DFT results

| Compound | Symmetry | Functional | Result |
|---|---|---|---|
| La2O2(SO4) (lanthanum oxysulfate) | C2/c | DFT-r2SCAN | rms atomic displacement of lanthanum per Cartesian direction at 0 K 0.033 Å; rms atomic displacement of sulfur per Cartesian direction at 0 K 0.042 Å; rms atomic displacement of oxygen per Cartesian direction at 0 K 0.061 Å |
| Ca3AlAs3 | Pnma | DFT-r2SCAN | rms atomic displacement of calcium per Cartesian direction at 0 K 0.053 Å; rms atomic displacement of aluminum per Cartesian direction at 0 K 0.053 Å; rms atomic displacement of arsenic per Cartesian direction at 0 K 0.043 Å |
| GaBa2AsO | P2_1/m | r²SCAN+rVV10 | rms atomic displacement of barium per Cartesian direction at 0 K 0.041 Å; rms atomic displacement of gallium per Cartesian direction at 0 K 0.046 Å; rms atomic displacement of arsenic per Cartesian direction at 0 K 0.047 Å; rms atomic displacement of oxygen per Cartesian direction at 0 K 0.065 Å |
| Au2ZnF8 | P2_1/c | DFT-r2SCAN | rms atomic displacement of zinc per Cartesian direction at 0 K 0.045 Å; rms atomic displacement of gold per Cartesian direction at 0 K 0.035 Å; rms atomic displacement of fluorine per Cartesian direction at 0 K 0.068 Å |
| PdHgCs2Cl6 | I4/mmm | r²SCAN+rVV10 | rms atomic displacement of cesium per Cartesian direction at 0 K 0.053 Å; rms atomic displacement of mercury per Cartesian direction at 0 K 0.040 Å; rms atomic displacement of palladium per Cartesian direction at 0 K 0.041 Å; rms atomic displacement of chlorine per Cartesian direction at 0 K 0.068 Å |
| CuInCr4S8 | F-43m | DFT-r2SCAN | rms atomic displacement of copper per Cartesian direction at 0 K 0.049 Å; rms atomic displacement of indium per Cartesian direction at 0 K 0.037 Å; rms atomic displacement of chromium per Cartesian direction at 0 K 0.042 Å; rms atomic displacement of sulfur per Cartesian direction at 0 K 0.047 Å |
| NbLa2RbO6 | C2/m | DFT-r2SCAN | rms atomic displacement of rubidium per Cartesian direction at 0 K 0.046 Å; rms atomic displacement of lanthanum per Cartesian direction at 0 K 0.033 Å; rms atomic displacement of niobium per Cartesian direction at 0 K 0.033 Å; rms atomic displacement of oxygen per Cartesian direction at 0 K 0.059 Å |
| Ba2V2O7 (barium pyrovanadate) | P-1 | DFT-r2SCAN | rms atomic displacement of barium per Cartesian direction at 0 K 0.040 Å; rms atomic displacement of vanadium per Cartesian direction at 0 K 0.041 Å; rms atomic displacement of oxygen per Cartesian direction at 0 K 0.066 Å |
| RbZnH2Se2O6Br | P2/c | DFT-r2SCAN | rms atomic displacement of rubidium per Cartesian direction at 0 K 0.054 Å; rms atomic displacement of zinc per Cartesian direction at 0 K 0.048 Å; rms atomic displacement of hydrogen per Cartesian direction at 0 K 0.133 Å; rms atomic displacement of selenium per Cartesian direction at 0 K 0.045 Å; rms atomic displacement of bromine per Cartesian direction at 0 K 0.055 Å; rms atomic displacement of oxygen per Cartesian direction at 0 K 0.068 Å |
| RbMoS2O8 | P-3 | r²SCAN+U | rms atomic displacement of rubidium per Cartesian direction at 0 K 0.055 Å; rms atomic displacement of molybdenum per Cartesian direction at 0 K 0.036 Å; rms atomic displacement of sulfur per Cartesian direction at 0 K 0.043 Å; rms atomic displacement of oxygen per Cartesian direction at 0 K 0.065 Å |
| ZnCaSrSbAs | Cmc2_1 | r²SCAN+rVV10 | rms atomic displacement of strontium per Cartesian direction at 0 K 0.046 Å; rms atomic displacement of calcium per Cartesian direction at 0 K 0.051 Å; rms atomic displacement of zinc per Cartesian direction at 0 K 0.050 Å; rms atomic displacement of antimony per Cartesian direction at 0 K 0.039 Å; rms atomic displacement of arsenic per Cartesian direction at 0 K 0.042 Å |
| AlGaMnSe4 | I-4 | r²SCAN+rVV10 | rms atomic displacement of manganese per Cartesian direction at 0 K 0.051 Å; rms atomic displacement of gallium per Cartesian direction at 0 K 0.044 Å; rms atomic displacement of aluminum per Cartesian direction at 0 K 0.053 Å; rms atomic displacement of selenium per Cartesian direction at 0 K 0.045 Å |